amorphous HfO₂ film surface with an areal OH density of 6.7/nm², reaction C4H9S* + H* → BuSH at a full inhibitor layer of butanethiol (bound by BuSH + OH* → C4H9S* + H2O; 3.3 per nm²), simulation cell cross-section 1.19 nm² by transition-state theory on optB88-vdW//r²SCAN+rVV10 (remark: r2SCAN+rVV10 missed its lab check on layers' densities and losses; one patch of a glass that a learned potential made) => forward activation energy from the Arrhenius equation at 250 °C 0.77 eV, log10 of the forward rate coefficient in s⁻¹ at 250 °C 5.2, log10 of the backward rate constant (s⁻¹) at 250 °C 12.7, E_a for desorption of the gaseous product (Arrhenius, 250 °C) 1.45 eV, log10 of the desorption rate constant of the gaseous product in s⁻¹ at 250 °C 3.8
Cu₂O(100) surface bearing 5.6 bridging OH groups per nm², representing the native oxide of copper, reaction C4H9S* → C4H8 + SH* at a full inhibitor layer of butanethiol (bound by BuSH + OH* → C4H9S* + H2O; 5.6 per nm²), simulation cell cross-section 1.43 nm² by transition-state theory on optB88-vdW//r²SCAN+rVV10 (remark: r2SCAN+rVV10 missed its lab check on layers' densities and losses) => forward activation energy from the Arrhenius equation at 250 °C 2.39 eV, log10 of the forward rate coefficient in s⁻¹ at 250 °C -9.9, log10 of the backward rate constant (s⁻¹) at 250 °C -5.1, E_a for desorption of the gaseous product (Arrhenius, 250 °C) 0.53 eV, log10 of the desorption rate constant of the gaseous product in s⁻¹ at 250 °C 10.7
hydroxylated monoclinic ZrO2(-111), with 4.5 bridging OH per nm², reaction C6H11O* + H* → C6H12O at a full inhibitor layer of 3-hexyne (bound by hexyne + H* → C6H11*; 3.0 per nm²), 1.33 nm² cell by transition-state theory on rev-vdW-DF2//r²SCAN+rVV10 (remark: r2SCAN+rVV10 missed its lab check on layers' densities and losses) => forward activation energy from the Arrhenius equation at 250 °C 1.02 eV, log10 of the forward rate coefficient in s⁻¹ at 250 °C 3.6, log10 of the backward rate constant (s⁻¹) at 250 °C 12.5, E_a for desorption of the gaseous product (Arrhenius, 250 °C) 0.92 eV, log10 of the desorption rate constant of the gaseous product in s⁻¹ at 250 °C 9.6
clean (111) facet of Cu, reaction C2F3O2* → CF3* + CO2 at a full inhibitor layer of CF3COOH (bound by CF3COOH → C2O2F3* + ½ H2; 6.1 per nm²), simulation cell cross-section 1.48 nm² by transition-state theory on r²SCAN+rVV10 (remark: this method missed its lab check on layers' densities and losses; other bonds change too; with estimated vibrations) => forward activation energy from the Arrhenius equation at 250 °C 2.62 eV, log₁₀(A_f/s⁻¹) at 250 °C 13.2, log10 of the forward rate coefficient in s⁻¹ at 250 °C -12.1, log10 of the backward rate constant (s⁻¹) at 250 °C 7.3
amorphous Al₂O₃ film surface with an areal OH density of 7.2/nm², reaction C4H10O3P* + H* → BuPO3H2 at a full inhibitor layer of butylphosphonic acid (bound by BuPO3H2 + OH* → PC4H10O3* + H2O; 5.4 per nm²), simulation cell cross-section 1.11 nm² by transition-state theory on r²SCAN+rVV10 (remark: this method missed its lab check on layers' densities and losses; a higher saddle may lie on the way; one patch of a glass that a learned potential made; the slab has a lower form) => forward activation energy from the Arrhenius equation at 250 °C 1.19 eV, log₁₀(A_f/s⁻¹) at 250 °C 13.0, log10 of the forward rate coefficient in s⁻¹ at 250 °C 1.6
clean (110) facet of Mo, reaction C3H7Si* → C3H7* + Si* at a full inhibitor layer of trichloro(propyl)silane (bound by Si(nPr)Cl3 → SiC3H7* + 3 Cl*; 2.0 per nm²), simulation cell cross-section 1.54 nm² by transition-state theory on rev-vdW-DF2//r²SCAN+rVV10 (remark: r2SCAN+rVV10 missed its lab check on layers' densities and losses; other bonds change too) => forward activation energy from the Arrhenius equation at 250 °C 1.75 eV, log10 of the forward rate coefficient in s⁻¹ at 250 °C -3.6, log10 of the forward rate per site in s⁻¹ at 250 °C, ignoring the reverse reaction -3.6
a-Si₃N₄ with an areal density of 4.3 per nm² for NH₂ and 4.3 per nm² for NH, reaction C5H9O2* + H* → tBuCOOH at a full inhibitor layer of pivalic acid (bound by tBuCOOH + NH2* → C5H9O2* + NH3; 3.4 per nm²), simulation cell cross-section 1.16 nm² by transition-state theory on ωB97M-V//r²SCAN+rVV10 (remark: r2SCAN+rVV10 missed its lab check on layers' densities and losses; a higher saddle may lie on the way; its edge-sharing tetrahedra may be unusually reactive; one patch of a glass that a learned potential made; the slab has a lower form) => forward activation energy from the Arrhenius equation at 250 °C 3.14 eV, log10 of the forward rate coefficient in s⁻¹ at 250 °C -16.7, log10 of the backward rate constant (s⁻¹) at 250 °C 0.1
amorphous Ta₂O₅ film surface with an areal OH density of 4.7/nm², reaction C5H7O2* + H* → Hacac at a full inhibitor layer of acetylacetone (enol) (bound by Hacac + OH* → C5H7O2* + H2O; 3.1 per nm²), simulation cell cross-section 1.27 nm² by transition-state theory on optB88-vdW//r²SCAN+rVV10 (remark: r2SCAN+rVV10 missed its lab check on layers' densities and losses; a higher saddle may lie on the way; one patch of a glass that a learned potential made; other bonds change too; the slab has a lower form) => forward activation energy from the Arrhenius equation at 250 °C 1.12 eV, log10 of the forward rate coefficient in s⁻¹ at 250 °C 2.6
amorphous SiO₂ film surface with an areal OH density of 4.1/nm², reaction C3H9OSi* + H* → C3H10OSi at a full inhibitor layer of hexamethyldisilazane (bound by SiMe3(NHSiMe3) + H* → SiC3H9* + SiC3H11N; 2.8 per nm²), simulation cell cross-section 1.45 nm² by transition-state theory on rev-vdW-DF2//r²SCAN+rVV10 (remark: r2SCAN+rVV10 missed its lab check on layers' densities and losses; a lower path may exist; an unconfirmed saddle; one patch of a glass that a learned potential made; the slab has a lower form; with estimated vibrations) => forward activation energy from the Arrhenius equation at 250 °C 1.44 eV, log10 of the forward rate coefficient in s⁻¹ at 250 °C -0.4, log10 of the backward rate constant (s⁻¹) at 250 °C 10.8
clean (0001) facet of Ru, reaction C6H13S* → C6H13* + S* at a full inhibitor layer of hexanethiol (bound by HexSH → C6H13S* + ½ H2; 5.7 per nm²), simulation cell cross-section 1.57 nm² by transition-state theory on rev-vdW-DF2//r²SCAN+rVV10 (remark: r2SCAN+rVV10 missed its lab check on layers' densities and losses) => forward activation energy from the Arrhenius equation at 250 °C 0.64 eV, log10 of the forward rate coefficient in s⁻¹ at 250 °C 7.0, log10 of the forward rate per site in s⁻¹ at 250 °C, ignoring the reverse reaction 7.0
clean (110) facet of W, reaction C4H10N* → C4H9N + H* at a full inhibitor layer of butylamine (bound by BuNH2 → C4H10N* + ½ H2; 6.1 per nm²), simulation cell cross-section 1.48 nm² by transition-state theory on r²SCAN+rVV10 (remark: this method missed its lab check on layers' densities and losses) => forward activation energy from the Arrhenius equation at 250 °C 0.83 eV, log₁₀(A_f/s⁻¹) at 250 °C 13.1, log10 of the forward rate coefficient in s⁻¹ at 250 °C 5.1, log10 of the backward rate constant (s⁻¹) at 250 °C 7.4, E_a for desorption of the gaseous product (Arrhenius, 250 °C) 1.35 eV, lg(A/s⁻¹), desorption of the gaseous product, T = 250 °C 20.0
amorphous TiO₂ film surface with an areal OH density of 4.1/nm², reaction C5H13O2Si* + H* → C3H8 + C2H6O2Si* at a full inhibitor layer of trimethoxy(propyl)silane (bound by Si(nPr)(OMe)3 + H* → SiC5H13O2* + CH4O; 2.0 per nm²), simulation cell cross-section 1.46 nm² by transition-state theory on ωB97M-V//r²SCAN+rVV10 (remark: r2SCAN+rVV10 missed its lab check on layers' densities and losses; a higher saddle may lie on the way; one patch of a glass that a learned potential made; other bonds change too) => forward activation energy from the Arrhenius equation at 250 °C 2.11 eV, log10 of the forward rate coefficient in s⁻¹ at 250 °C -6.9, log10 of the backward rate constant (s⁻¹) at 250 °C -7.8